With HSE06+D3(BJ), we obtain for Sn3TiTe8 [R-3m] a computed band gap of 0.00 eV.

Calculations on Pt1 Y3 [Pnma, #62] with PBEsol yield a computed band gap of 0.00 eV.

Calculations on the (100) face of Ca1 Pt2 Sc1 Ti1 [I-4m2, #119] (film thickness 6.6 Å) with HISS yield a computed band gap of 0.00 eV.

Calculations on CdO [Fm-3m] with HSEsol yield a computed band gap of 0.77 eV. Measurements on CdO (Fm-3m) find an optical gap of 2.2 eV.

With HISS, we obtain for Hf1 Mo2 O18 Ti1 W2 [I4mm, #107] a computed band gap of 0.00 eV.

With rev-vdW-DF2, we obtain for the (110) face of Ba1 Mg1 [P4/mmm, #123] (film thickness 12.2 Å) a computed band gap of 0.00 eV.

With PBEsol, we obtain for the (010) face of As1 Nb2 P1 [Imm2, #44] (film thickness 10.2 Å) a computed band gap of 0.00 eV.

With HISS, we obtain for Al1 N6 Sc2 Y3 [C2/m, #12] a computed band gap of 1.76 eV.

Calculations on a freestanding sheet of S3 Sb2 [P21/m, #11] (N = 3 layers) with HSE06+D3(BJ) yield a computed band gap of 1.54 eV. In experiments on bulk S3 Sb2 (orthorhombic, Pnma), the band gap is 1.72 eV (298 K, direct).

With LDA, we obtain for the (001) face of As2 Cd1 [P41212, #92] (film thickness 5.1 Å) a computed band gap of 1.13 eV. Measurements on bulk As2 Cd1 (tetragonal, I4122) find a band gap of 1.0 eV.

With r2SCAN, we obtain for H1 K1 Se3 [P-1, #2] a computed band gap of 1.24 eV.

Calculations on Cu1 Ir8 [I4/mmm, #139] with HSE06 yield a computed band gap of 0.00 eV.